Formula  Symmetry  Case  Theory  Result
Y9Co8Ga2Al5 (1 0 2)  Pm  -  r2SCAN meta-GGA  surface energy per unit area 1.13 J/m²
PbCu15Zn8AlSi7Te32  P1  -  HSEsol  theoretical band gap E_g 0.31 eV
Ba3Ge2H2O6  R-3m  -  r2SCAN+rVV10  net spin moment 0.00 μB per atom
PbTiO4  C2/c  -  r2SCAN+rVV10  ρ 7.76 g/cm3; E_hull (compound itself excluded from the hull) 61 meV per atom; cohesive energy E_c 5.38 eV atom⁻¹
Cs2Ba4CuZn4Si29  I-4  -  r2SCAN meta-GGA  bulk modulus 73 GPa
Mg2CdSb2  Ibca  -  r2SCAN meta-GGA  cell volume per atom 29.8 Å3/atom
K2Zr6C3O6  P-31m  -  r2SCAN meta-GGA  net spin moment 0.00 μB per atom
Hf5PbSnB8  P-6m2  -  r2SCAN meta-GGA  cell volume per atom 12.8 Å3/atom
MgW6O12  R-3  (21-31) surface  r2SCAN meta-GGA  work function Φ 5.01 eV
Ti2BiO  I4/mmm  -  r2SCAN meta-GGA  net spin moment 0.18 μB per atom
B2 TiTc  -  -  r2SCAN meta-GGA  shear elastic modulus 73 GPa; Young modulus 196 GPa
LiAsTeO6  P-31c  (0001) surface  HSE06, with the vacuum from r2SCAN+rVV10  electron affinity χ of the lowest-energy surface calculated with HSE06 4.04 eV
Cu2Cd2Zn5GeS10  C2  -  r2SCAN+rVV10  theoretical minimum direct energy gap 1.24 eV
CsMoTcO7 (1 0 0)  Pmn2_1  -  r2SCAN+U+rVV10  surface energy per unit area 0.39 J/m²
Ba2VI6  P2_1/c  -  r2SCAN+U+rVV10  shear elastic modulus 10 GPa; Young modulus 25 GPa
KFeSi3O8  P-1  element: Fe  PBEsol+U+V (U and V by linear response)  largest atomic magnetic moment from PBEsol+U+V 3.74 μ_B
TbNiRhAs2 (1 0 0)  P4/nmm  no spin  r2SCAN meta-GGA  work function Φ 4.25 eV
Ni9Pd2B10  C2/m  -  r2SCAN meta-GGA  ρ 7.81 g/cm3; E_hull (compound itself excluded from the hull) 36 meV per atom; cohesive energy E_c 5.55 eV atom⁻¹; density of states at the Fermi level 0.29 per eV per atom
Pd3AsS5 (0 0 1)  P2_12_12_1  -  r2SCAN meta-GGA  adsorption energy E_ads of H at the r2SCAN level -0.14 eV
ordered TiGe0.5Si1.5  Pmmn  -  r2SCAN meta-GGA  ρ 4.77 g/cm3; E_hull (compound itself excluded from the hull) 38 meV per atom; cohesive energy E_c 5.04 eV atom⁻¹; density of states at the Fermi level 0.22 per eV per atom
Ca2NiTeO6  P2_1/c  -  r2SCAN meta-GGA  ρ 5.20 g/cm3; E_hull (compound itself excluded from the hull) -12 meV per atom; cohesive energy E_c 4.96 eV atom⁻¹
Pb8Zr7TcO23F  P1  -  r2SCAN meta-GGA  cell volume per atom 14.4 Å3/atom
CaY4N4  P2_1/m  -  r2SCAN meta-GGA  cell volume per atom 16.8 Å3/atom
YTc2  Fd-3m  -  r2SCAN meta-GGA  E_form -0.14 eV atom⁻¹
GaAlSe3  Cc  -  r2SCAN+rVV10  shear elastic modulus 24 GPa; Young modulus 60 GPa
Hg(NO3)I  Pnma  (001) surface  r2SCAN+rVV10  electron affinity E_ea calculated with a semilocal XC functional 4.09 eV; semilocal IP 6.89 eV
InAlF6  R-3  -  DD-RSH-CAM with spin-orbit coupling  theoretical minimum direct energy gap less the fundamental gap with the dielectric-dependent range-separated hybrid DD-RSH-CAM 0.13 eV
MgAl2SnP4  Pc  -  r2SCAN meta-GGA  shear elastic modulus 38 GPa; Young modulus 98 GPa
RbHf3N4  P-6m2  -  a learned potential, on slabs that it relaxed and DFT didn't  fractional contribution of the dominant facet family to the Wulff surface area, using MLFF-relaxed rather than DFT-relaxed slabs 57 %; equilibrium crystal shape (ECS) elongation from MLFF-relaxed slabs without DFT relaxation 1; sphericity of the equilibrium crystal shape from slabs relaxed with a machine-learning potential rather than DFT 0.76
Ti2Ga5Ge  P4/mmm  -  r2SCAN meta-GGA  bulk modulus 113 GPa
Cs3PbLa4Ta5O21  P1  -  r2SCAN meta-GGA  E_form -3.07 eV atom⁻¹
La16SmIr15O48 (0 1 -1)  P-1  -  r2SCAN meta-GGA  surface energy per unit area 1.41 J/m²